DFT results

Sc3MnS6 (R3), Zr substituting for Sc (site 1 of 3), 1 in 9 by SevenNet-0 (machine-learned potential) → substitution energy 0.26 eV
TaFeAs (Pnma), vanadium at the tantalum position, substituted fraction x = 1/8 by r2SCAN → substitution energy 0.14 eV